Simulation summary

At the r²SCAN level, the Al_Cu–Co_Cu defect pair in Cu in Fm-3m (108-site supercell, 2.55 Å apart, on lattice sites 2.53 Å apart, sharing 4 host neighbours) shows a shortest Co-Cu interatomic distance of 2.52 Å and a displacement of Co from the ideal lattice site of 0.02 Å.